hexagonal Ru (ruthenium metal) [P6₃/mmc], solute Ag on the (0001) surface, unreconstructed, with the A step (close-packed, with a square microfacet), on the vicinal (01-19) surface with terraces 10.5 Å wide on average, between A and B steps in turn, one Ag per 8.1 Å of step, with Ag attached to the step as an adatom / GGA-PBEsol (remark: converged only to about 0.04 eV) / change in the work function from the clean surface's: -0.10 eV
cubic Cu (copper) [Fm3̄m], solute Ag on the (111) surface, unreconstructed, with the B step (close-packed, with a triangular microfacet), on the vicinal (332) surface with terraces 11.7 Å wide, one Ag per 7.6 Å of step, with Ag in place of a top-layer Cu atom in the terrace's middle / GGA-PBEsol (remark: converged only to about 0.04 eV) / change in the work function from the clean surface's: 0.03 eV